DFT results

## InGaZnO4 (amorphous, low density, 5.53 g/cm³), Zn atom (with a share of the trapped electrons; neighbours O at 1.94, 2.04 and 2.42 Å; nearest metal Ga at 2.49 Å; 1.68 Å from the defect) at an O vacancy (charge 0; the missing O was bonded to 1 Ga and 2 Zn; nearest metals Zn at 1.7 Å, Ga at 1.9 Å, Zn at 2.5 Å, Zn at 3.3 Å and Ga at 3.8 Å)
HSE06 ΔSCF on r²SCAN geometries results
remark: not checked against measurements; a learned potential made the glass; it may ionize in a larger cell
ΔBE(Zn 2p) relative to the Zn mean in the defect-free film: -0.46 eV